PET-MAD-S 1.6 (machine-learned potential) gives Hg4S3Te [Amm2] (keeping the Cd4S3Te lattice) a lowest zone-center optical phonon frequency (negative if imaginary) of 10.39 cm^-1.
HSE predicts that Pt3Rh [Cmmm] has a near-Fermi-level density of states (DOS, window half-width ≈ 0.2 eV) of 1.317 states/eV per atom and a mean magnitude of the group velocity on the Fermi surface of 3.875 10⁵ m/s.
PBEsol+D3(BJ) gives SnAlSe3 [P-31m] (remark: doubtful: the gap is so narrow that the bands may be inverted) a conduction-band effective mass of 0.33 m_0.
PET-OMat-S (machine-learned potential) gives MoGe [Pm-3m] (remark: without LO-TO splitting) a highest Γ-point phonon frequency of 191 cm^-1.
PBE0 predicts that B4P3Sb [Amm2] has a calculated VBM–CBM gap of 1.82 eV.
PET-OMAD-S (machine-learned potential) predicts that Zn4Cu2Mg [I4/mmm] has an elastic modulus C44 of 19.32 GPa, a Hill-averaged Poisson ratio of 0.358, a polycrystalline longitudinal elastic wave velocity vl of 4.394 km s⁻¹, a S-wave velocity of the polycrystalline material of 2.068 km s⁻¹ and a θD^el of 287.3 K.
r²SCAN predicts that ZrTaGa [Imma] has a density ρ of 10.08 g/cm³, an average nearest-neighbor distance ⟨dNN⟩ of 2.822 Å, an a-axis lattice constant of 5.283 Å, a b lattice parameter of 5.446 Å, a c-axis lattice parameter of 7.829 Å and a mean bond length between the Ga site and its 6 nearest neighbours of 2.725 Å.
HSE predicts that NbTbSi [P4/nmm] has a near-Fermi-level density of states (DOS, window half-width ≈ 0.2 eV) of 1.185 states/eV per atom, a spin polarisation near the Fermi level of -78.60 % and a maximum local spin moment of 6.377 Bohr magnetons.
MACE-MPA-0 (machine-learned potential) gives Co7Ti [Fm-3m] a volume per atom of 11.4 Å³ per atom.
r²SCAN+rVV10 predicts that Ni2AgMo [I-4m2] has a formation energy of 0.40 eV atom⁻¹.
r²SCAN predicts that AuNiHfTi [P4mm] has a formation energy of -0.39 eV atom⁻¹.
GGA-PBEsol gives ZrHfB4 [Immm] (remark: without LO-TO splitting) a highest Γ-point phonon frequency of 802 cm^-1.
HSE gives Mg2SiTe4 [I-42m] a calculated VBM–CBM gap of 2.36 eV.
r²SCAN+rVV10 gives W2ZrS5Se [Cm] (external pressure of 3 GPa) (remark: without LO-TO splitting) a highest Γ-point phonon frequency of 436 cm^-1.
r²SCAN+rVV10 predicts that In6NP4As [R3] ((0001) biaxial strain, ε = +2%) has an energy relative to the unstrained structure of 8.802 meV/atom and a mean in-plane stress σ∥ (positive = tensile) of 2.852 GPa.
SevenNet-l3i5 (machine-learned potential) gives Y2TiNiCu2Al3 [Amm2] a volume per atom of 17.4 Å³ per atom.
r²SCAN predicts that LaSrSi2 [Cmcm] has a formation energy of -0.68 eV atom⁻¹.
r²SCAN+SOC gives GeSi3 [P-6m2] a volume per atom of 20.7 Å³ per atom.
rVV10 gives ZrSHCl [R3m] (under uniaxial strain of -1.2% in the [1-100] direction) a lowest zone-center optical phonon frequency (negative if imaginary) of 175.2 cm^-1.
SevenNet-0 (machine-learned potential) predicts that SbRhF6 [R-3] has a K0 of 22 GPa.
r²SCAN+D3(BJ)-ATM gives TiZrS6 [Pm] a formation energy of -1.37 eV atom⁻¹.
GGA-PBEsol predicts that Sn7Si3 [R3m] has a volume per atom of 30.0 Å³ per atom.
GGA-PBEsol predicts that In2Ga3AsSb4 [Imm2] has a θD^el of 231.7 K.
GGA-PBEsol gives MoCs2OF5 [I4mm] ((001) biaxial strain, ε = -1.2%) a lowest zone-center optical phonon frequency (negative if imaginary) of 43.36 cm^-1.